* Ir4Rh5 (space group I4/mmm), neutral Rh-on-Ir antisite (RhIr), in the rhodium-rich limit, using a cell of 27 atoms: SCAN+rVV10 (remark: doubtful: it includes the strain energy of another functional's geometry) ΔE_f -0.04 eV
* Ge6MoZr2 (space group C222), neutral Mo-on-Zr antisite (MoZr), 36-atom host supercell, chemical potentials taken from the elemental phases: DFT (LDA) (remark: doubtful: it includes the strain energy of another functional's geometry) ΔE_f 1.79 eV
* Mo2NbO10V (space group P4mm), neutral C interstitial defect (C_i), 28-atom host supercell, chemical potentials taken from the elemental phases: DFT-PBEsol (remark: doubtful) ΔE_f 4.10 eV
* BaPt2Al2 (space group P4/nmm), neutral Al-on-Pt antisite (5-fold site), 30-atom cell, from the pure elements: SevenNet-l3i5 (machine-learned potential) ΔE_f 1.98 eV